First-principles data

compound & symmetry & functional & result \\
\hline
orthorhombic Rb$_7$NbAs$_4$ & Pmn2$_1$ & r2SCAN+rVV10 & barycentre of the filled part of the As 4p band referenced to the valence band edge E$_v$ -1.11 eV \\
trigonal BaPbMgBr$_6$ & P-31c & r2SCAN+rVV10 & barycentre of the filled part of the Br 4p band referenced to the valence band edge E$_v$ -1.51 eV \\
rhombohedral Li$_3$Sc$_3$TiTe$_8$ & R-3m & r2SCAN+rVV10 & barycentre of the filled part of the Te 5p band referenced to the valence band edge E$_v$ -2.63 eV \\
monoclinic CeSeCl & P2$_1$/c & r2SCAN+rVV10 & barycentre of the filled part of the Cl 3p band referenced to the valence band edge E$_v$ -4.49 eV \\
GeTeSe & P1 & r2SCAN+rVV10 & barycentre of the filled part of the Te 5p band referenced to the valence band edge E$_v$ -2.67 eV; Se 4p orbital occupancy per atom 4.4; barycentre of the filled part of the Se 4p band referenced to the valence band edge E$_v$ -3.06 eV \\
Rb2GeSb2 & Ibam & r2SCAN+rVV10 & barycentre of the filled part of the Sb 5s band referenced to the valence band edge E$_v$ -8.51 eV; Sb 5p orbital occupancy per atom 3.9; barycentre of the filled part of the Sb 5p band referenced to the valence band edge E$_v$ -1.68 eV \\
monoclinic K$_2$TlAs & P2$_1$/m & r2SCAN+rVV10 & barycentre of the filled part of the As 4s band referenced to the valence band edge E$_v$ -9.47 eV; As 4p orbital occupancy per atom 4.1; barycentre of the filled part of the As 4p band referenced to the valence band edge E$_v$ -1.17 eV \\
rhombohedral ZnInAsTe & R3m & r2SCAN+rVV10 & barycentre of the filled part of the As 4s band referenced to the valence band edge E$_v$ -10.55 eV; As 4p orbital occupancy per atom 4.0; barycentre of the filled part of the As 4p band referenced to the valence band edge E$_v$ -2.42 eV; Te 5s orbital occupancy per atom 1.8; barycentre of the filled part of the Te 5s band referenced to the valence band edge E$_v$ -11.26 eV; Te 5p orbital occupancy per atom 4.8 \\
trigonal Cs$_2$Dy$_2$Se$_3$S & P3m1 & r2SCAN+rVV10 & barycentre of the filled part of the S 3p band referenced to the valence band edge E$_v$ -1.89 eV \\
orthorhombic Hg$_3$Tl$_2$S$_2$ & Cmmm & r2SCAN+rVV10 & barycentre of the filled part of the S 3p band referenced to the valence band edge E$_v$ -2.68 eV \\
orthorhombic KCu$_2$TaS$_4$ & Ama2 & r²SCAN & barycentre of the filled part of the S 3p band referenced to the valence band edge E$_v$ -3.18 eV \\
monoclinic Tl$_5$Br$_2$Cl$_3$ & C2/m & r2SCAN+rVV10 & barycentre of the filled part of the Cl 3p band referenced to the valence band edge E$_v$ -2.37 eV \\
Cs2U2SnTe6 & C2/m & r2SCAN+rVV10 & barycentre of the filled part of the Sn 5s band referenced to the valence band edge E$_v$ -5.59 eV; Sn 5p orbital occupancy per atom 1.8; Te 5s orbital occupancy per atom 1.7; barycentre of the filled part of the Te 5s band referenced to the valence band edge E$_v$ -10.66 eV; Te 5p orbital occupancy per atom 4.5; barycentre of the filled part of the Te 5p band referenced to the valence band edge E$_v$ -2.11 eV \\
KLiPaTe3 & Cmcm & r2SCAN+rVV10 & barycentre of the filled part of the Te 5s band referenced to the valence band edge E$_v$ -10.74 eV; Te 5p orbital occupancy per atom 4.6; barycentre of the filled part of the Te 5p band referenced to the valence band edge E$_v$ -2.32 eV \\
monoclinic Tl$_4$TeSe & P2$_1$/m & r2SCAN+rVV10 & barycentre of the filled part of the Te 5p band referenced to the valence band edge E$_v$ -1.77 eV; Se 4p orbital occupancy per atom 4.5; barycentre of the filled part of the Se 4p band referenced to the valence band edge E$_v$ -1.94 eV \\
NaSn2IBr4 & C2/m & r2SCAN+rVV10 & barycentre of the filled part of the Br 4p band referenced to the valence band edge E$_v$ -2.52 eV \\
monoclinic NaLiAc$_2$Te$_4$ & P2/m & r2SCAN+rVV10 & barycentre of the filled part of the Te 5p band referenced to the valence band edge E$_v$ -1.41 eV \\
monoclinic RbMoBr$_3$Cl$_3$ & Cm & r2SCAN+U+rVV10 & barycentre of the filled part of the Cl 3p band referenced to the valence band edge E$_v$ -2.18 eV \\
tetragonal RbCeTe$_4$ & P4/nbm & r2SCAN+rVV10 & barycentre of the filled part of the Te 5s band referenced to the valence band edge E$_v$ -11.06 eV; Te 5p orbital occupancy per atom 4.4; barycentre of the filled part of the Te 5p band referenced to the valence band edge E$_v$ -2.59 eV \\
monoclinic K$_3$PuSe$_4$ & P2/c & r2SCAN+rVV10 & barycentre of the filled part of the Se 4p band referenced to the valence band edge E$_v$ -1.37 eV \\
monoclinic Y$_3$TeBr$_7$ & Cm & r2SCAN+rVV10 & barycentre of the filled part of the Br 4p band referenced to the valence band edge E$_v$ -2.28 eV \\
monoclinic cesium triiodogermanate (CsGeI$_3$) & C2/m & r2SCAN+rVV10 & barycentre of the filled part of the I 5p band referenced to the valence band edge E$_v$ -2.36 eV \\
monoclinic Cu$_2$NpCl$_6$ & P2$_1$/c & r2SCAN+U+rVV10 & barycentre of the filled part of the Cl 3p band referenced to the valence band edge E$_v$ -3.08 eV \\
monoclinic RbTlIn$_2$Br$_4$ & P2/m & r2SCAN+rVV10 & barycentre of the filled part of the In 5s band referenced to the valence band edge E$_v$ -2.64 eV; In 5p orbital occupancy per atom 0.8; Br 4p orbital occupancy per atom 5.5; barycentre of the filled part of the Br 4p band referenced to the valence band edge E$_v$ -2.55 eV \\
rhombohedral Rb$_3$NaU$_3$S$_8$ & R-3m & r2SCAN+rVV10 & barycentre of the filled part of the S 3p band referenced to the valence band edge E$_v$ -2.82 eV \\
monoclinic BaYCuTe$_3$ & P2$_1$/m & r2SCAN+rVV10 & barycentre of the filled part of the Te 5s band referenced to the valence band edge E$_v$ -11.03 eV; Te 5p orbital occupancy per atom 4.9; barycentre of the filled part of the Te 5p band referenced to the valence band edge E$_v$ -2.66 eV \\
monoclinic PuS$_2$Cl$_2$ & C2/m & r2SCAN+rVV10 & barycentre of the filled part of the Cl 3p band referenced to the valence band edge E$_v$ -3.00 eV \\
tetragonal BaAl$_2$Te$_4$ & I4/m & r2SCAN+rVV10 & barycentre of the filled part of the Te 5p band referenced to the valence band edge E$_v$ -1.77 eV \\
monoclinic Pa$_2$SeBr$_8$ & C2/m & r2SCAN+rVV10 & barycentre of the filled part of the Br 4p band referenced to the valence band edge E$_v$ -2.26 eV \\
monoclinic Cs$_2$Ce$_2$CdS$_6$ & C2/m & r2SCAN+rVV10 & barycentre of the filled part of the Cd 4d band referenced to the valence band edge E$_v$ -7.16 eV; S 3p orbital occupancy per atom 4.8; barycentre of the filled part of the S 3p band referenced to the valence band edge E$_v$ -1.17 eV \\
K2TlInBr6 & R3 & r2SCAN+rVV10 & barycentre of the filled part of the In 5s band referenced to the valence band edge E$_v$ -5.91 eV; In 5p orbital occupancy per atom 1.5; Br 4p orbital occupancy per atom 5.5; barycentre of the filled part of the Br 4p band referenced to the valence band edge E$_v$ -1.57 eV \\
trigonal RbTlRhCl$_6$ & P312 & r2SCAN+rVV10 & barycentre of the filled part of the Rh 4d band referenced to the valence band edge E$_v$ -3.03 eV; Cl 3p orbital occupancy per atom 5.4; barycentre of the filled part of the Cl 3p band referenced to the valence band edge E$_v$ -3.12 eV \\